According to r²SCAN, delafossite AgAlO2 (No. 166) ((10-10) biaxial strain, ε = +1.6%) has a lowest optical phonon frequency at Γ (imaginary shown as negative) of 97.65 1/cm, an average high-frequency dielectric constant of 5.356 and a polarization-averaged long-wavelength refractive index of 2.314.